Simulation summary

## Si(111), with one CH3 on each top Si atom, recoil ejection of H from the surface, kick along the outward normal to the H atom, which has 1 H-C bond to the surface and is outermost, 1.15 nm² cell at 0 K
r2SCAN molecular dynamics results
remark: this method missed its lab check on differences between elements' cohesive energies; from the kinematics of one elastic head-on hit from behind, so not a sputtering threshold
minimum He ion energy to give the threshold recoil: 7.99 eV
minimum Ne ion energy to give the threshold recoil: 28.3 eV
minimum Ar ion energy to give the threshold recoil: 53.5 eV
minimum Kr ion energy to give the threshold recoil: 109 eV
minimum Xe ion energy to give the threshold recoil: 170 eV
minimum electron energy to give the threshold recoil: 2.36 keV

## H/4H-SiC(0001) (1 ML, atop Si), surface C atom (bonded to 3 Si, and to O of the adsorbate; 0.5 Å below the adsorbate-free surface's top heavy atom) beside adsorbed atomic O, coverage 1.02 per nm²
r2SCAN ΔSCF on r2SCAN+rVV10 geometries results
remark: at best metastable, as a reacted form is lower; a bond of the surface opens
core-level C 1s binding energy (from the vacuum level of the adsorbate-free surface, calibrated to one measured line): 289.40 eV
core-level C 1s binding-energy shift (relative to the substrate's own line): 1.43 eV
initial-state part of the C 1s shift (relative to the substrate's own line): 1.18 eV
final-state (screening) part of the C 1s shift (relative to the substrate's own line): 0.25 eV

## the gas-phase dissociative ionization e⁻ + ZrF2Cl2 → ZrF2Cl + Cl⁺ + 2 e⁻
PBE0-D3(BJ)//ωB97X-D3(BJ) results
remark: not checked against measurements
thermochemical threshold energy at 0 K: 17.94 eV

## a-Al2O3 slab with 7.2 surface OH per nm², MoCl5 adsorbed on a full inhibitor layer of CF3C2H4SH (bound by CF3C2H4SH + OH* → C3H4SF3* + H2O; 2.7 per nm²), less one molecule per cell,, 1.11 nm² cell, gas at 10 Pa
transition-state theory on rev-vdW-DF2//r2SCAN+rVV10 results
remark: not checked against measurements; one patch of a glass that a learned potential made; the slab has a lower form; with estimated vibrations
log10 of the equilibrium fractional coverage by the intact molecule, ignoring reactions (400 °C): -2.9

## TiHNF* → TiHN* + F* on N/Ti-terminated TiN(100)
r2SCAN+rVV10//rev-vdW-DF2 results
remark: the same calculation in rev-vdW-DF2 missed its lab check
activation barrier from the adsorbed reactant: 2.03 eV

## reaction Ti(CH3NCH2)(N(CH3)2)2(Cp)* → Ti(N(CH3)2)2(Cp)* + CH3NCH2* on Si-terminated C54-TiSi2(111)
harmonic transition-state theory on optB88-vdW//rev-vdW-DF2 results
remark: the same calculation in rev-vdW-DF2 missed its lab check on barriers
log10 of the forward rate constant in s⁻¹ (200 °C): -3.4
log10 of the forward rate constant in s⁻¹ (300 °C): -0.6
log10 of the forward rate constant in s⁻¹ (400 °C): 1.5
log10 of the backward rate constant in s⁻¹ (300 °C, per site at unit coverages): -7.0

## V_O + NH complex near the a-Al2O3/a-InGaZnO4 interface, 0.6 Å into the amorphous Al2O3 from interface 1
DFT-HSE06 results
remark: one site in one model; the passivant doesn't stay bonded at the defect; this method missed its lab check
transition level above valence band of amorphous InGaZnO4 (+2/+1): 1.08 eV
transition level above valence band of amorphous InGaZnO4 (+1/0): 1.25 eV

## α-cristobalite SiO2(101) with 4.9 Q³ silanols/nm², O atom (in C6H20HfN3O3Sn; bonded to Hf and Sn; accepting an H bond from O) of the adsorbed product of the step Sn-O-H* + Hf(NMe2)4 → Sn-O-Hf(NMe2)3* + HNMe2 (earlier: SnCl4 binds at O-H and loses Cl as HCl, then H2O replaces the grafted group's Cl with OH, releasing HCl (three times)), coverage 0.61 per nm²
HSE06 ΔSCF on r2SCAN+rVV10 geometries results
remark: not checked against measurements; the product may have lower forms
core-level O 1s binding-energy shift (relative to O bonded to 2 H in gaseous H2O): -4.02 eV